{"formula": "S-covered Mo(100) at a coverage of 1.3 S atoms/nm², starting from the clean surface", "case": "0.79 nm² cell", "xc": "r²SCAN+rVV10", "remark": "a rebuilt layer, which a real surface needn't reach; from a provisional projection; r2SCAN+rVV10's magnetism here may be an artefact", "mean S-Mo ICOHP for added S bonded to 5 Mo [eV]": -2.30, "mean ICOBI per S–Mo bond, added S with 5 Mo neighbors": 0.36}